First-principles data

At the r2SCAN level, NaSbTe2 (space group P4mm) shows a ΔHf of -0.5 eV per atom. At the PET-MAD-S 1.6 (machine-learned potential) level, Al6PAs5 (space group C222) (-1.5% biaxial strain in the (001) plane) shows a cell volume per atom of 22 Å3/atom. At the MACE-MPA-0 (machine-learned potential) level, CuAl2-type In2Cu (space group #140) shows a cell volume per atom of 20 Å3/atom. At the HSE06 level, NiPtCl6 (nickel platinum chloride) (space group #148) (remark: without LO-TO splitting) shows a top zone-centre optical mode of 351 cm⁻¹. At the LDA level, Mn2Ga2S5 (manganese gallium sulfide) (space group #164) (remark: not the ground state) shows a spin polarization P close to the Fermi level of 15.17 % and a maximum atom-resolved spin moment of 4.047 Bohr magnetons. At the r²SCAN+D3(BJ)-ATM level, Hf2Se4I3Br (space group #1) shows a me* of 0.75 m_0. At the TASK level, Ti2Pt2GeSi (space group #160) shows a computed minimum direct band gap of 1.624 eV. According to LDA, SrLaAg2Sb2 (space group P-3m1) has a computed bandgap of 0.0 eV.